Simulation summary

When an N vacancy with 2 H atoms added near the interface between Si3N4 and the polar faces of Al0.25Ga0.75N (interface 1: metal-face Al0.25Ga0.75N(0001)/Si3N4, 1.4 Å into Al0.25Ga0.75N) is calculated with r2SCAN (remark: one site in one model; its depth differs with its charge; not checked against measurements), the binding energy (positive if bound) relative to 2 separate atoms of interstitial H 5.8 Å into the Al0.25Ga0.75N (Fermi level at the CBM of Al0.25Ga0.75N) is 1.98 eV.